First-principles data

Q: What does PBEsol on r²SCAN+rVV10 geometries give for a T-phase (P42/nmc) ZrO2 (101) film with 6 layers of metal ions and vacuum on both sides (indexed on a 3.6 × 3.6 × 5.2 Å cell, bare, doped with 1 Ge for Zr per 45 Å² cell, dopants in the second cation layer) (remark: the same calculation in r2SCAN+rVV10 missed its lab check)?
A: The segregation energy from the film's middle (negative if favorable) is -0.048 eV per Ge.

Q: What does LDA on r²SCAN+rVV10 geometries give for an isolated slab with 6 metal-atom layers built from bulk ferroelectric Pca21 Hf0.5Zr0.5O2 in the (100) orientation (polar axis c, Hf and Zr in alternate planes, 1×2 cell, bare, doped with 1 Ge for Hf per 51 Å² cell, dopants in the second cation layer at the face with the lower vacuum level before doping) (remark: the same calculation in r2SCAN+rVV10 missed its lab check; includes the doped film's leaving its phase with the dopants in the middle)?
A: The segregation energy from the film's middle (negative if favorable) is 0.043 eV per Ge.